DFT results

Formula  Symmetry  Case  Method  Mean outward shift of the defect site's first shell of neighbours [Å]  Largest shift of a host atom [Å]
Ba2IrPtGe  P4/nmm  neutral Pt vacancy, 30-atom cell  r2SCAN meta-GGA  0.095  0.410
Ag15In4Sn  No. 123  neutral v_In defect (site 1 of 2), 40 atoms/cell  r2SCAN meta-GGA  -0.058  0.103
RuCu5  No. 12  neutral v_Ru defect, 30 atoms/cell  r2SCAN meta-GGA  -0.041  0.077
HfPt2Si2  No. 139  neutral v_Hf defect, 25 atoms/cell  r2SCAN meta-GGA  0.016  0.158
Cs4H3Br  No. 47  neutral v_Cs defect (site 1 of 3), 32 atoms/cell  r2SCAN meta-GGA  0.318  0.323
VMo2TaS8  P-6m2  neutral S vacancy (site 4 of 4), 36-atom cell  rVV10  0.343  1.437
H8CdCuO4Cl4  No. 2  neutral v_H defect (site 3 of 4), 36 atoms/cell  GGA-PBEsol  0.054  0.339
ScCu9Al2  No. 12  neutral v_Al defect, 36 atoms/cell  r2SCAN meta-GGA  0.004  0.178